Computed values

DFT (PBEsol) gives BaCdIn3 in I-4m2 (+2% [100] uniaxial strain) a mean atomic volume of 28.6 Å³ per atom.
DFT (PBEsol) gives MgNb2Ru3 in P4/mmm a mean atomic volume of 15.4 Å³ per atom.
PET-MAD-S 1.6 (machine-learned potential) predicts that V2GaC in R-3m has a mean atomic volume of 11.9 Å³ per atom.
DFT (PBEsol) predicts that baria in P6_3/mmc has a mean atomic volume of 24.1 Å³ per atom.
DFT (PBEsol) gives ordered Ba0.5Sr1.5MgSb2 in Cm a mean atomic volume of 34.3 Å³ per atom.
DFT (PBEsol) gives Ba3MoO6 in C2/m ((001) plane strained biaxially by +0.75%) a mean atomic volume of 16.6 Å³ per atom.
HSE06+D3(BJ) gives ordered In0.75Ga0.25Se0.5S0.5 in R3m a mean atomic volume of 25.5 Å³ per atom.
vdW-DF-cx gives ordered Sr0.5Ca0.5NiAgSi2 in C222 a mean atomic volume of 17.6 Å³ per atom.
HSE06 hybrid DFT gives Si7C in Pm a mean atomic volume of 17.2 Å³ per atom.
r2SCAN+D3(BJ) predicts that InScO2 in C2/m has a mean atomic volume of 15.1 Å³ per atom.
DFT (PBEsol) gives Ba4BiAsO8 in Cmmm (-0.75% [100] uniaxial strain) a mean atomic volume of 16.4 Å³ per atom.
PET-OMat-S (machine-learned potential) predicts that B2 IrAl in Pm-3m (-1.5% uniaxial strain along [001]) has a mean atomic volume of 13.6 Å³ per atom.